{"compound": "tetragonal Eu₂MgSi₂O₇", "space_group": "P-42₁m, No. 113", "system": "T = 600 K", "method": "r²SCAN", "median free path (heat carriers) [nm]": 8.9, "median speed (heat carriers) [km/s]": 2.6, "median lifetime (heat carriers) [ps]": 3.6}